Simulation summary

GaN (gallium nitride), platinum atom occupying a gallium lattice site, charge 0, spin 3/2, about C3v symmetry, nucleus: Ga with 4 N at 1.95 to 1.96 Å, 5.17 Å from the atom with the most spin | PBEsol on HSE06 geometries | ⁶⁹Ga quadrupole coupling constant: 2.94 MHz | Voronoi atomic spin population ρ: 0.001 electrons